{"compound": "FeI₂", "system": "isolated sheet", "method": "WC", "net magnetization [μB/atom]": 1.33}
{"compound": "monoclinic GeO₈SiZr₂", "space_group": "#12", "method": "r2SCAN", "direction-averaged hole mass mh (harmonic mean) [m₀]": 1.753}
{"compound": "TiMo6", "space_group": "Fmmm", "system": "-2.4% biaxial strain in the (010) plane", "method": "PBEsol", "maximum distance from Mo to its first-shell neighbors [Å]": 2.744, "out-of-plane strain normal to (010) [%]": 2.250}
{"compound": "orthorhombic CoNi₃Pd₂", "space_group": "#38", "method": "PBE", "mean atomic volume [A^3/atom]": 12.5}
{"compound": "cubic BiO₆Pb₂Sc", "space_group": "#225", "system": "on the lattice of ScPb2SbO6", "method": "PBE", "computed lowest direct bandgap [eV]": 2.200}
{"compound": "W2S3Se", "space_group": "P3m1", "system": "+1% uniaxial strain along [11-20]", "method": "GFN1-xTB (tight binding)", "mean atomic volume [A^3/atom]": 17.6}
{"compound": "GaTe₂Tl", "system": "isolated sheet", "method": "PBE+D3", "remark": "doubtful", "electron affinity χ [eV]": 4.25}
{"compound": "monoclinic ordered Ge₀.₂₅Si₀.₇₅O₂", "space_group": "#12", "system": "+1% biaxial strain in the (100) plane", "method": "rigid-ion Morse (force field)", "energy difference ΔE with respect to the unstrained lattice [meV atom⁻¹]": 3.136, "average in-plane stress (tensile positive) [GPa]": 5.782}